We ran PBEsol on HSE06 geometries on interstitial Ni in wurtzite GaN (P63mc) (charge +1, spin 1/2, about Cs symmetry, nucleus: Ga with 4 N at 1.89 to 2.05 Å and 1 Ni at 2.42 Å, 2.42 Å from the atom with the most spin) (remark: the isotropic part lacks core polarization) and found that its ⁶⁹Ga isotropic hyperfine coupling is -17.8 MHz and its axial hyperfine coupling constant b of ⁶⁹Ga (with A∥ = a + 2b) is -0.67 MHz.